CuGe3 [Cmmm, #65] by r2SCAN => atomic volume 19.7 A^3/atom
Fe2Ba2O5 [Ama2, #40] by r2SCAN => atomic volume 14.9 A^3/atom
ThTe2 [P-62m, #189] by PBEsol => atomic volume 30.0 A^3/atom
Cu3AsP [I4mm] by r²SCAN+rVV10 => atomic volume 14.9 A^3/atom